{"compound": "Zr3FeAl3Si2 (zirconium iron aluminum silicide)", "space_group": "P-62m", "system": "(10-10) facet, 11.4 Å film", "method": "GGA-PBEsol", "surface energy γ [J/m²]": 1.71}
{"compound": "Hf6Zr2N (hafnium zirconium nitride)", "space_group": "Fm-3m", "system": "(111) facet, 20.6 Å film", "method": "HSE06 hybrid DFT", "theoretical electronic band gap [eV]": 0.00}
{"compound": "AuPO4", "space_group": "I-4", "method": "MACE-MPA-0 (machine-learned potential)", "arithmetic mean of the Voigt and Reuss shear moduli [GPa]": 37.66, "aggregate Young's modulus Y (VRH) [GPa]": 90.49, "elastic stiffness coefficient c11 [GPa]": 177.5, "elastic stiffness coefficient c12 [GPa]": -35.96, "elastic stiffness coefficient c13 [GPa]": 33.51, "elastic stiffness coefficient c33 [GPa]": 58.00}
{"compound": "ordered In0.5Ga0.5P0.125Sb0.875", "space_group": "Pm", "system": "point defect Si_Ga (site 1 of 4), 1 in 8", "method": "r2SCAN meta-GGA", "remark": "doubtful", "substitution energy [eV]": 1.44}
{"compound": "FePtCu2", "space_group": "P4mm", "method": "MACE-MPA-0 (machine-learned potential)", "elastic stiffness coefficient c44 [GPa]": 94.70, "VRH Poisson's ratio": 0.317, "longitudinal acoustic velocity (polycrystalline average) [km s⁻¹]": 4.620, "polycrystalline transverse sound velocity [km s⁻¹]": 2.392, "Debye temperature derived from elastic moduli [K]": 337.7}
{"compound": "intermetallic PdAuAg4", "space_group": "C2/m", "system": "point defect Au_Pd^{0}, 36-atom cell", "method": "r2SCAN meta-GGA", "DOS within ~0.4 eV of EF [states/eV per atom]": 0.274}
{"compound": "B2 YAl(110) slab", "system": "10.1 Å film", "method": "r2SCAN meta-GGA", "E_vac − EF [eV]": 3.26}
{"compound": "SrPt3P (strontium platinum phosphide)", "space_group": "Pm", "system": "point defect Va_P^{0}, 30-atom cell, from the pure elements", "method": "r2SCAN meta-GGA", "formation enthalpy [eV]": 2.42}
{"compound": "intermetallic Sc3AuGa2(110) slab", "space_group": "P4/mmm", "system": "4.8 Å film", "method": "HSE06 hybrid DFT", "remark": "doubtful", "DOS within ~0.2 eV of EF [states/eV per atom]": 0.548}
{"compound": "intermetallic ZnSnBi2(110) slab", "space_group": "I-42d", "system": "9.1 Å film", "method": "HSE06 hybrid DFT", "ionization energy [eV]": 4.41}
{"compound": "Ga2Na2O2SSe", "space_group": "Pm", "system": "point defect S_Se^{0}, 32-atom cell, from the pure elements", "method": "PET-OMAD-S (machine-learned potential)", "formation enthalpy [eV]": -0.36}
{"compound": "Sr2Ru2O7", "space_group": "I41/amd", "system": "Se substituting for O (next to 4 Sr), 1 in 28", "method": "MACE-MPA-0 (machine-learned potential)", "substitution energy [eV]": 4.26}
{"compound": "intermetallic LaY3Au2", "space_group": "P4/mmm", "method": "GGA-PBEsol", "V/N [Å3/atom]": 25.9}
{"compound": "TaHf2Se4Te2", "space_group": "P3m1", "system": "point defect As_Te (next to 3 Hf), 1 in 8", "method": "r²SCAN+D3(BJ)", "unit cell dimension a [Å]": 3.715, "unit cell dimension c [Å]": 19.22, "avg. dopant–NN distance (3 neighbors) [Å]": 2.642, "relative change in mean atomic volume [%]": -1.187}
{"compound": "Cs2PdH2 (cesium palladium hydride)", "space_group": "Pnnm", "method": "GGA-PBEsol", "remark": "without LO-TO splitting", "highest Γ-point phonon frequency [1/cm]": 1758}
{"compound": "ordered Cd0.5Zn0.5S(100) slab", "space_group": "Pmn21", "system": "7.9 Å film", "method": "vdW-DF-C09", "remark": "doubtful: it includes the strain energy of another functional's geometry", "surface energy γ [J/m²]": 0.58}